Task: estimate the HSE06 hybrid DFT result for an AlNiP(110) slab (#216) (slab thickness = 11.5 Å).
Answer: calculated band gap 0.00 eV

Task: estimate the r2SCAN+rVV10+SOC result for Al4GaIr (#141).
Answer: calculated band gap 0.00 eV